* Si2CN4 (space group Aea2), Au on Si's site: DFT-r2SCAN (remark: the spin is unsure; this charge state isn't settled) local moment on the Au atom (charge +2, in its PAW sphere) 0.30 μB, local moment on the Au atom (charge 0, in its PAW sphere) 0.22 μB, local moment on the Au atom (charge -2, in its PAW sphere) 0.40 μB
* GaAl7N8 (space group Cm), Au on Ga's site, an ordered alloy: DFT-r2SCAN (remark: the spin is unsure) local moment on the Au atom (charge +1, in its PAW sphere) 0.75 μB, local moment on the Au atom (charge 0, in its PAW sphere) 0.56 μB, local moment on the Au atom (charge -1, in its PAW sphere) 0.30 μB